hydroxylated (-111) surface of monoclinic HfO2 with 2.3 terminal OH/nm² and 2.3 bridging OH/nm², band of the bend of OH bonded to two Hf (mixed with the skeletal bend at OH bonded to two Hf; symmetric Hf-O stretch of OH bonded to two Hf; the 5th highest in wavenumber of 5 such; 2 modes per cell) at the reacting site after the step O-H* + HfBr4 → O-HfBr3* + HBr, simulation cell of 1.3 nm² by r2SCAN+rVV10 (remark: such values missed their lab check in r2SCAN+rVV10; the product may have lower forms; less sure, as it couples to atoms that were held) -> intensity-weighted ⟨ν̃_harm⟩ 488 cm-1, harmonic wavenumber with deuterium substituted for hydrogen 438 cm-1
one Rh adatom on freestanding perfect h-BN monolayer with the in-plane lattice expanded by 2% biaxially by RPBE on r2SCAN+rVV10 geometries (remark: the same calculation in r2SCAN+rVV10 missed its lab check) -> E_bind at the most favourable binding site, free-atom reference, positive when bound 0.73 eV, relative energy of the permeation transition state (reference: isolated atom) 4.90 eV
the gas-phase reaction NiHF → Ni + HF by r2SCAN-D4//PBE0-D3(BJ) (remark: not checked against measurements; a ground state's spin is unsure) -> ΔH_rxn at 298 K 156.9 kJ/mol
dinickel silicide (Ni2Si) (space group No. 62), migration of the F interstitial by r2SCAN (remark: not checked against measurements) -> E_m (3D diffusion, without ZPE) 0.75 eV, migration energy for three-dimensional diffusion including zero-point energy 0.72 eV
a-In–Ga–Zn–O with cation ratio In:Ga:Zn = 4:1:1, O atom (bonded to 3 In and 1 Zn; 3.89 Å from the defect) at interstitial H (charge -1; as a hydroxyl; nearest metals In at 2.4 Å, In at 2.5 Å, In at 2.8 Å, In at 2.9 Å and In at 2.9 Å) by LAK on r2SCAN geometries (remark: such values missed their lab check; a learned potential made the glass; it may ionize in a larger cell; metals trap two of the electrons, and in HSE06 such forms are almost never as stable as charge +1; includes a lasting rearrangement of the glass) -> ¹⁷O C_Q -2.51 MHz
the gas-phase dissociation ZrCl3(NC4H8)⁻ → ZrCl2(NC4H8)⁻ + Cl, ligand: pyrrolidino by ωB97M-V//ωB97X-D3(BJ) (remark: not checked against measurements) -> 0 K dissociation energy 5.26 eV
bare Mo(110) surface, reaction [S]* + Mo(CO)6 → [S]Mo(CO)5* + CO at a full inhibitor layer of benzenethiol (bound by PhSH → C6H5* + S* + ½ H2; 2.0 per nm²), A = 1.54 nm², P = 10 Pa by transition-state theory on rev-vdW-DF2//r2SCAN+rVV10 (remark: not checked against measurements; with estimated vibrations) -> −k_B d ln k_des/d(1/T) of the gaseous product at 250 °C 1.45 eV, log10(k_des/s⁻¹) of the gaseous product at 250 °C 5.0
methyl-terminated amorphous SiO2 with residual OH (2.8 Si-CH3 and 1.4 OH per nm²), a model of SiOCH, reaction BuNH2 → C4H10N* + H* (by N-H scission, opening one of the surface's Si-O bonds; BuNH2 = butylamine), supercell area of 1.45 nm² by r2SCAN+rVV10 (remark: one patch of a glass that a learned potential made; the slab may have a lower form) -> final-state (FS) bond length of the new H–O bond 0.99 Å, final-state (FS) bond length of the new N–Si bond 1.73 Å
exchange reaction TaCl5(g) + Si2H6(g) → TaHCl4(g) + SiH3SiH2Cl(g) by PW6B95-D3(BJ)//ωB97X-D3(BJ) (remark: not checked against measurements) -> Δ_rH(298 K) 38.3 kJ/mol
Si0.75Ge0.25(001)-(2×1) at the Si in-plane lattice parameter (ε = −1.0%), otherwise clean, reaction H* + H* → H2(g) (recombinative desorption) at neighbouring atoms of two dimers in one row (Si-H and Ge-H), surface supercell of 2.36 nm² by r2SCAN+rVV10 (remark: one random arrangement of the alloy) -> d(H–H) at the TS (bond formed) 0.97 Å, transition-state interatomic distance of the Si–H bond broken in the reaction 1.81 Å, transition-state interatomic distance of the Ge–H bond broken in the reaction 1.92 Å, lower bound on the imaginary vibrational wavenumber of the transition state 537 cm-1
ruthenium metal (Ru) (space group No. 225), [111] tensile deformation with full transverse and shear relaxation by r2SCAN -> transverse strain perpendicular to the loading direction and to [1-10] at 1% tensile strain -0.2 %, transverse strain perpendicular to the loading direction and to [1-10] at 2.5% tensile strain -0.4 %
the gas-phase ion-pair formation e⁻ + TaCl4(acac) → TaCl3(acac)⁺ + Cl⁻ + e⁻, acac: acetylacetonato by r2SCAN-D4//ωB97X-D3(BJ) (remark: not checked against measurements) -> reaction threshold energy from thermochemistry at 0 K 6.42 eV